When adsorbed Al(acac)(CH3)2 on molybdenum (321) (acac: acetylacetonate) is calculated with detailed balance with unit sticking on RPBE//rev-vdW-DF2 (remark: the same calculation in rev-vdW-DF2 missed its lab check on binding energies; some starts fell apart, so it may be short-lived), the base-10 logarithm of the desorption rate constant in s⁻¹ at 200 °C is 4.8, the base-10 logarithm of the desorption rate constant in s⁻¹ at 300 °C is 7.5 and the base-10 logarithm of the desorption rate constant in s⁻¹ at 400 °C is 9.3.

We ran detailed balance with unit sticking on optB88-vdW//rev-vdW-DF2 on Al(acac)(CH3CH(CH2)CH3)2 on the mixed Al/Ni termination of NiAl(110) (acac: acetylacetonate) (remark: the same calculation in rev-vdW-DF2 missed its lab check on binding energies) and found that its base-10 logarithm of the desorption rate constant in s⁻¹ at 200 °C is 7.5, its base-10 logarithm of the desorption rate constant in s⁻¹ at 300 °C is 9.9 and its base-10 logarithm of the desorption rate constant in s⁻¹ at 400 °C is 11.6.

When C2H6 adsorbed on Si-terminated tetragonal WSi2(112) is calculated with detailed balance with unit sticking on rev-vdW-DF2 (remark: this method missed its lab check on binding energies), the base-10 logarithm of the desorption rate constant in s⁻¹ at 200 °C is 11.8, the base-10 logarithm of the desorption rate constant in s⁻¹ at 300 °C is 12.0 and the base-10 logarithm of the desorption rate constant in s⁻¹ at 400 °C is 12.2.

We ran detailed balance with unit sticking on r2SCAN+rVV10//rev-vdW-DF2 on CH3NCH2 adsorbed on Co/Si-terminated CoSi(100) (remark: the same calculation in rev-vdW-DF2 missed its lab check on binding energies; the slab's lower magnetic state isn't used) and found that its base-10 logarithm of the desorption rate constant in s⁻¹ at 200 °C is -3.5, its base-10 logarithm of the desorption rate constant in s⁻¹ at 300 °C is 0.2 and its base-10 logarithm of the desorption rate constant in s⁻¹ at 400 °C is 2.8.

When CH3CH2CH3* on Rh(111) is calculated with detailed balance with unit sticking on r2SCAN+rVV10//rev-vdW-DF2 (remark: the same calculation in rev-vdW-DF2 missed its lab check on binding energies; the slab's lower magnetic state isn't used), the base-10 logarithm of the desorption rate constant in s⁻¹ at 200 °C is 9.3, the base-10 logarithm of the desorption rate constant in s⁻¹ at 300 °C is 10.3 and the base-10 logarithm of the desorption rate constant in s⁻¹ at 400 °C is 10.9.

When CHCOH* on Ru(0001) is calculated with detailed balance with unit sticking on r2SCAN+rVV10//rev-vdW-DF2 (remark: the same calculation in rev-vdW-DF2 missed its lab check on binding energies), the base-10 logarithm of the desorption rate constant in s⁻¹ at 200 °C is -23.8, the base-10 logarithm of the desorption rate constant in s⁻¹ at 300 °C is -16.5 and the base-10 logarithm of the desorption rate constant in s⁻¹ at 400 °C is -11.4.

When SiCl3CH3 adsorbed on Si-terminated TaSi2(10-12) is calculated with detailed balance with unit sticking on optB88-vdW//rev-vdW-DF2 (remark: the same calculation in rev-vdW-DF2 missed its lab check on binding energies), the base-10 logarithm of the desorption rate constant in s⁻¹ at 200 °C is 10.9, the base-10 logarithm of the desorption rate constant in s⁻¹ at 300 °C is 11.7 and the base-10 logarithm of the desorption rate constant in s⁻¹ at 400 °C is 12.3.

We ran detailed balance with unit sticking on optB88-vdW//rev-vdW-DF2 on the Ta(CH3)3Cl2 adsorbate on an ε-TaN(10-11) slab with N termination (remark: the same calculation in rev-vdW-DF2 missed its lab check on binding energies; some starts fell apart, so it may be short-lived) and found that its base-10 logarithm of the desorption rate constant in s⁻¹ at 200 °C is -16.5, its base-10 logarithm of the desorption rate constant in s⁻¹ at 300 °C is -10.1 and its base-10 logarithm of the desorption rate constant in s⁻¹ at 400 °C is -5.6.